PBE run on Ba3(BO3)P (P63/mmc) finished: formation energy per atom = -2.3 eV atom⁻¹
optB86b-vdW run on IrTeBr (Pnma) finished: ρ = 8.99 g/cm³
r2SCAN+rVV10 run on monoclinic Hg4CdO5 (mercury cadmium oxide) (C2) finished: ρ = 10.46 g/cm³, energy above the lowest-energy combination of other phases = 24 meV/atom, energy of cohesion = 2.46 eV atom⁻¹
r2SCAN run on triclinic PbCu(OH)4·H2O (P1) finished: ρ = 3.89 g/cm³, energy above the lowest-energy combination of other phases = 43 meV/atom, energy of cohesion = 3.68 eV atom⁻¹
r2SCAN+U run on orthorhombic AgFeO2 (silver iron oxide) (Pna2_1) finished: maximum local magnetic moment = 3.70 μB, magnetisation μ_0M = 0.00 T, E(lowest non-FM order) − E(FM) = -274 meV per magnetic atom
r2SCAN run on Sc2In3Pb3 (Pmmm) finished: formation energy per atom = -0.3 eV atom⁻¹
r2SCAN+rVV10, harmonic run on monoclinic FrAlHBr3 (P2_1/c) finished: softest optical mode frequency at the Γ point (r2SCAN, negative for an unstable mode) = 18 cm^-1, highest Γ-point phonon frequency without LO-TO splitting (r2SCAN) = 1878 cm^-1, ω_min at cell-doubling q-points (r2SCAN, negative if imaginary) = 13 cm^-1, r2SCAN imaginary soft-mode frequency (most negative value, 0 if none) = 0 cm^-1, highest lattice vibrational frequency from the r2SCAN meta-GGA = 1885 cm^-1, centre of gravity of the r²SCAN vibrational density of states = 277 cm^-1
r2SCAN+rVV10 run on orthorhombic RbBi2CuTe2Se2 (Cmcm) finished: incompressibility = 38 GPa
r2SCAN run on monoclinic Rb2Cu2Hf5Te10 (rubidium copper hafnium telluride) (C2/m), no spin finished: ρ = 6.12 g/cm³, energy of cohesion = 4.23 eV atom⁻¹, total DOS at the Fermi energy = 0.296 per eV per atom
PBE run on Ta4Ir7Si6 (Im-3m), no spin finished: ρ = 14.59 g/cm³, energy of cohesion = 7.05 eV atom⁻¹, total DOS at the Fermi energy = 1.28 per eV per atom
r2SCAN run on tetragonal Ru2SiB2 (I4/mmm) finished: volume per atom = 11 A^3/atom
r2SCAN+rVV10 run on tetragonal KVO2 (potassium vanadium oxide) (I-42d) finished: maximum local magnetic moment = 1.45 μB, magnetisation μ_0M = 0.38 T, abs((N_↑ − N_↓)/(N_↑ + N_↓)) at E_F = 100 %, E(lowest non-FM order) − E(FM) = 16 meV per magnetic atom
r2SCAN run on MgZrF6 (Fm-3m) finished: ρ = 3.00 g/cm³, energy of cohesion = 5.55 eV atom⁻¹
r2SCAN+U run on rhombohedral Cr3GeO6 (R-3) finished: volume per atom = 11 A^3/atom
r2SCAN+rVV10 run on K2IF2 (I4/mmm) finished: volume per atom = 23 A^3/atom
r2SCAN+rVV10 run on monoclinic Sr2GeAs2 (P2_1/c) finished: incompressibility = 44 GPa